PBE predicts that orthorhombic ordered Zr$_{0.25}$Ti$_{0.75}$Si (#26) (Pmc21 ordering, 40% unlike pairs) has an electronic DOS in a window of about ±0.4 eV centered on the Fermi energy of 0.404 states/eV per atom. PET-OMat-S (machine-learned potential) gives cubic CFe$_3$Zn (#221) an atomic volume of 11 A^3/atom. SevenNet-l3i5 (machine-learned potential) predicts that Sr2MgWO6 (I4/m) (-0.5% uniaxial strain along [001]) has an energy relative to the unstrained structure of 0.153 meV/atom and a uniaxial stress (tension positive) of -0.767 GPa. GLLB-SC gives a 2D sheet of As$_2$S$_3$Sb$_2$SeTe$_2$ a conduction-band effective mass of 0.30 m₀. Experiment gives Ir (fcc, Fm-3m) at ambient pressure a = 3.83 Å (298 K) and a density of 22.42 g/cm³ (293 K). PBE gives fcc iridium (#225) (under 3 GPa) an a-axis lattice constant of 3.863 Å, a ρ$_{calc}$ of 22.16 g/cm^3, a ⟨d$_{NN}$⟩ of 2.731 Å, a min. Ir–1NN distance of 2.731 Å, a longest Ir–neighbour distance in the first coordination sphere of 2.731 Å and a volumetric strain of -0.838 %. When Si (Ia-3) is measured, the bulk modulus is 117 GPa (Si-III (bc8), pressure derivative fixed at 5, compression). PBEsol gives BC8 silicon a compression modulus of 92 GPa. PET-OMat-S (machine-learned potential) predicts that ZnRhP2 (R3m) has a formation energy of -0.2 eV atom⁻¹. PBE gives LiAg3Cl2Br2 (P4mm) a formation energy of -0.7 eV atom⁻¹. PBEsol predicts that Y2Re4SiGeC2 (Amm2) (at 6 GPa) has an atomic volume of 15 A^3/atom. PBE gives monoclinic Ge$_2$Si (#12) (under 8 GPa) an atomic volume of 21 A^3/atom. RPBE predicts that rhombohedral In2AlGaO6 (R3, No. 146) has a calculated lowest direct bandgap of 2.331 eV. TPSS predicts that tetragonal AsClMn$_2$ (#99) has a net spin moment of 0.0 μ_B/atom.